Task: estimate the ωB97X-D3(BJ) result for gaseous RuH2(PF3)4⁺ (doublet, cation of: dihydridotetrakis(trifluorophosphine)ruthenium).
Answer: central atom–ligand distance d(Ru–H) 1.618 angstrom, length of the shortest bond between central Ru and ligand P 2.209 angstrom, longest centre–ligand distance r_max(Ru–P) 2.332 angstrom, θ_H-Ru-H 104 deg, smallest angle subtended at ruthenium by its hydrogen and phosphorus neighbours 68 deg and maximum H-Ru-P angle 177 deg

Q: What does HSE06 hybrid DFT give for O vacancy in the vicinity of the a-InGaZnO₄/a-SiO₂ interface (model no. 2) (1.8 Å into the amorphous SiO2 from interface 1, total charge +1, reaction: among the atoms of Si-H-Si, a step that breaks In-O, In-O, Zn-O, O-Si and Si-H and forms In-O, In-O, Si-Si and O-H) (remark: one path at one site in one model; a more direct path may be much lower; more than one step, with one saddle converged; not checked against measurements)?
A: The Ea (forward) is 3.49 eV.

Q: What does r2SCAN meta-GGA give for a Zn atom (bonded to 5 O; 2.81 Å from the defect) (the lower in coupling of 2 such) at interstitial H (charge +1; as a hydroxyl; nearest metals Zn at 2.4 Å, In at 2.8 Å, Zn at 2.8 Å, Zn at 2.8 Å and In at 2.9 Å) in non-crystalline In-Zn oxide of metal composition In:Zn = 1:5 (remark: such values missed their lab check; a learned potential made the glass; includes a lasting rearrangement of the glass)?
A: The C_Q(⁶⁷Zn) is 7.4 MHz and the EFG asymmetry parameter η is 0.52.

Q: What does HSE06 on r2SCAN+rVV10 geometries give for polar orthorhombic (Pca21) ZrO2 with Y on 6.25% of the cation sites and compensating vacancies on 1.56% of the O sites ((001) film at -1% biaxial strain, one quasi-random Zr30Y2O63 cell, uniform polarization reversal through the tetragonal structure) (remark: not checked against measurements)?
A: The polarization reversal barrier is 30.7 meV per formula unit.